Zr10C9 in C2/c by r2SCAN meta-GGA -> theoretical density 6.46 g/cm3, formation energy with respect to competing phases 0 meV/atom, E$_{coh}$ 7.59 eV/atom, electronic density of states at the Fermi level N(E$_F$) 0.22 per eV per atom
O$_{12}$Pb$_3$TiZr$_2$ in Pc, No. 7, (100) facet by r2SCAN+rVV10 -> electron affinity (semilocal DFT) 7.13 eV, ionisation potential from a semi-local functional 8.02 eV